formula; case; theory; remark; closest H(ads)–Ru(surf) contact [Å]; intra-adsorbate H–H bond length [Å]
H2 on C2H5-precovered Ru(10-15) (5.9 C2H5/nm²); 1.35 nm² cell; rev-vdW-DF2; "the layer rearranges into a lower form than its reference; it may split as it lands; the search may have missed a lower arrangement of the layer"; 1.73; 0.92